YSc₇O₈ (No. 225) by r2SCAN meta-GGA => rigidity modulus 104 GPa, E 264 GPa
Tl₇Bi₅ (No. 8) by r2SCAN+rVV10 => volume per atom 31.2 Å^3/atom
AgBiTi2O6 (R3), (2-1-13) surface by r2SCAN meta-GGA => specific surface energy 0.92 J m-2
HoPdGa (No. 62), (210) face by r2SCAN meta-GGA => specific surface energy 1.27 J m-2
Ba₃V₂S₈ (No. 220) by r2SCAN meta-GGA => ρ_calc 3.36 g cm⁻³, energy above the lowest-energy combination of other phases 14 meV atom⁻¹, cohesive energy of the solid 4.70 eV per atom
ThNb3O6 (P6322), (11-22) surface by r2SCAN meta-GGA => specific surface energy 1.41 J m-2
CaAu₂O₆ (No. 162) by r2SCAN meta-GGA => volume per atom 13.2 Å^3/atom
LaNiC (No. 131) by r2SCAN meta-GGA => rigidity modulus 44 GPa, E 117 GPa
Cs₄AgCl₃ (No. 221) by r2SCAN meta-GGA => ρ_calc 3.40 g cm⁻³, energy above the lowest-energy combination of other phases 65 meV atom⁻¹
CaBi₂Te₄ (No. 166) by HSE06 hybrid DFT => computed E_gap 1.24 eV
K4Cd4W3MoTe8Cl12 (R3) by r2SCAN+rVV10 => formation enthalpy -1.13 eV per atom
Sn₂Ge (No. 138), temperature: 300 by r2SCAN meta-GGA => r2SCAN BTE lattice thermal conductivity along c at 300 K 13.09 W m⁻¹ K⁻¹